First-principles data

We ran TASK on r²SCAN geometries on β-Ga2O3 (C2/m) with Ta on 8.33% of the Ga sites (3.2×10²¹ cm⁻³) (periodic array of neutral dopants, site beside 6 O, at the undoped r2SCAN lattice, no spin-orbit coupling) (remark: not checked against measurements; dopant states pin the Fermi level, so the carrier count is an estimate) and found that its Ta share of the CB edge is 19 % and its conduction band edge spin splitting (minority minus majority) is 0.274 eV.